formula, system, method, result
prereaction complex for the ligand exchange Si(CH3)2(OCH3)2(g) + Al(CH3)3(g) → Si(CH3)3(OCH3)(g) + Al(CH3O)(CH3)2(g), in the singlet electronic state, ωB97X-D3(BJ), separation of the aluminum and oxygen atoms between which the reaction forms a bond 2.01 Å; Al–O Mayer BO (bond made in the reaction) 0.39
"Al(C2H5)3 + CH3C(O)OH → Al(CH3C(O)O)(C2H5)2 + C2H6 (protonolysis, gas phase)", -, ωB97X-D3(BJ), length of the new aluminum–oxygen bond in the first reaction product 1.92 Å; Mayer's bond order for the new aluminum-oxygen bond in the first-listed product 1.22; charge on Al in the first product from Hirshfeld population analysis 0.54 e; distance between the newly bonded H and C atoms in the second product 1.10 Å; Mayer bond order of the new H-C bond in the second product 0.98